{"compound": "2H-WSe2", "space_group": "P63/mmc", "system": "+2.4% biaxial strain in the (0001) plane", "method": "PBE+D3(BJ)", "strain-induced change in total energy [meV per atom]": 15.61, "mean in-plane stress σ_∥ (positive = tensile) [GPa]": 5.112}